Computed values

formula	space group	case	method	result
NaTlZn2F6	Pmm2	-	WC	conduction-band effective mass 0.62 m_e
SbGa5As6	P31m	-	GGA-PBEsol	cell volume per atom 24.2 Å³/atom
Sc3InN4	Cmmm	+2% uniaxial strain along [001]	GGA-PBE	hole effective mass m_h* harmonically averaged over directions 0.417 m_e; strain energy 4.768 meV/atom; longitudinal stress in uniaxial tension (+) or compression (−) 6.466 GPa
Ba2ZrPbO6	P4/mmm	-	GGA-PBE	lowest ω_opt(Γ) (< 0 if imaginary) 65.05 cm⁻¹